Computed values

At the HISS level, Cd incorporated on the Mg sublattice in sodalite-type Mg₄P₆N₁₂S (1-in-8 replacement) shows a theoretical largest eigenvalue gap in the neighborhood of the Fermi level of 6.582 eV and a theoretical highest occupied to lowest unoccupied eigenvalue gap of 6.582 eV.

At the DFT-HSE06 level, a neutral Sb-on-As antisite (site 5 of 5) in InAl₅As₅Sb [Cm] (36 atoms/cell) shows a theoretical largest eigenvalue gap in the neighborhood of the Fermi level of 1.509 eV and a theoretical highest occupied to lowest unoccupied eigenvalue gap of 1.509 eV.